DFT results

In the lab, Nb2O5 (phase not stated) shows a band gap of 3.48 eV.
Q: What does PBEsol give for niobium pentoxide (space group Cmmm)?
A: The calculated band gap E_g is 1.47 eV.